According to r2SCAN+SOC, Ag9Cu(101) (P4/m) (10.1 Å slab) has a DOS near EF (about ±0.2 eV) of 0.274 states/eV per atom. According to HSE06, MnCo5Zn2(100) (I4/mmm) (10.0 Å slab) has a DOS near EF (about ±0.2 eV) of 0.223 states/eV per atom, a near-EF spin polarization of 11.09 % and a maximum atom-resolved spin moment of 3.976 Bohr magnetons.